DFT results

At the DFT-PBEsol level, SrHfP2O8 (C2/m) shows a formation energy of -2.91 eV per atom.
According to DFT (r2SCAN), AgAlTe2 (Pmn21) (+1.6% biaxial strain in (100), no Poisson relaxation) has a mean distance to the nearest neighbour of 2.636 Å, a shortest distance from Al to its first shell of neighbours of 2.533 Å and a longest distance from Al to its first shell of neighbours of 2.760 Å.
According to optB88-vdW, La2CoNiO6 (R-3) (remark: doubtful: it includes the strain energy of another functional's geometry) has an energy of mixing from LaNiO3 and LaCoO3 in the R-3c structure of 11.84 meV/atom.
According to DFT (r2SCAN), CdSn3TeSSe2 (Amm2) (at the lattice parameters of CdZn3TeSSe2) has a mean distance to the nearest neighbour of 2.589 Å and a mean distance from the Sn site to its 4 nearest neighbours of 2.677 Å.
At the PET-OMAD-S (machine-learned potential) level, NbAu (P21/m) shows a formation energy of -0.12 eV per atom.
At the DFT-PBEsol level, ordered Mg0.5Zn0.5Te (P-4m2) (uniaxial strain ε = -1.2% along [001]) (remark: without LO-TO splitting) shows a highest zone-center phonon frequency of 274 cm⁻¹.
According to DFT-PBEsol, K2TeI6 (Fm-3m) has a lowest optical phonon at the zone centre (negative if imaginary) of -29.49 cm⁻¹, a mean electronic relative permittivity of 6.089, a long-wavelength refractive index (mean over directions) of 2.468 and a birefringence (extraordinary less ordinary index) of 0.000.
At the DFT-PBEsol level, KVBr4Cl2 (I-4m2) shows a formation energy of -1.14 eV per atom.